Simulation summary

r²SCAN gives GaZnMn4C2 (space group P-6m2, #187) a density of states within about 0.2 eV of the Fermi level of 0.349 states/eV per atom, a spin polarisation near the Fermi level of -29.07 % and a largest spin moment on one atom of 2.540 μB.
optB88-vdW predicts that a (010) film of Sr3PdCu (about 8 Å thick (on the ordered crystal's own axes), with Na for the outermost Sr) has a density of states within about 0.2 eV of the Fermi level of 0.507 states/eV per atom.
GGA-PBEsol gives a (110) film of Y3Pt2Ni (about 12 Å thick ({110} on the underlying cubic axes), with Co for the outermost Pt) a density of states within about 0.2 eV of the Fermi level of 0.783 states/eV per atom.
GGA-PBEsol gives PtPd2Cu (space group Cmcm) a density of states within about 0.2 eV of the Fermi level of 1.498 states/eV per atom.